DFT results

Task: estimate the r²SCAN result for SrCaAlTaO6 (Pc).
Answer: modulus of rigidity 106 GPa and Young's modulus E 268 GPa